{"formula": "clean (2×2)-reconstructed GaAs(111)A surface", "case": "reaction Sb(CH3)3(g) → Sb(CH3)2* + CH3* (dissociative adsorption; Sb(CH3)2 goes to the Ga atom and CH3 to the As atom) at two bonded surface atoms (bare Ga and bare As), 1.66 nm² slab cell", "xc": "r2SCAN+rVV10", "interatomic distance of the newly created Sb-Ga bond in the reaction product [Å]": 2.64, "interatomic distance of the newly created C-As bond in the reaction product [Å]": 1.98}